DFT results

Nb4Ni3Pt (Fmm2) was studied in r²SCAN, where its mean nearest-neighbour (NN) distance of nickel for a coordination number of 12 equals 2.739 angstrom.
Within LDA, Ag5Al2 (110) (#139) (8.7 Å thick film) is found to have a density of states within about 0.2 eV of the Fermi energy of 0.276 states/eV per atom.
Nickel replacing copper in CoCuSn4 (#123) (1/4 substitution) was studied in HSE, where its substitutional energy equals -0.88 eV.
A neutral cadmium self-interstitial in MgCdSSe (#8) (36-atom supercell, elemental reference states) was studied in HSE, where its E_f equals 2.93 eV.
Within r²SCAN, MnFe3Ni (#160) (remark: doubtful) is found to have a cell volume per atom of 12.2 A^3/atom.
Ta8Nb2MoW (#139) was studied in r2SCAN-L, where its calculated band gap Eg equals 0.00 eV.
A neutral phosphorus antisite on the copper site (site 2 of 2) in Zr2Cu2GeSiP2 (#115) (32-atom host supercell) was studied in GGA-PBEsol, where its density of states within about 0.4 eV of the Fermi energy equals 0.278 states/eV per atom.
Within r²SCAN, Rb2Li4SbBi (#25) is found to have a calculated largest energy gap near the Fermi level of 0.910 eV and a calculated energy gap between occupied and unoccupied states of 0.910 eV.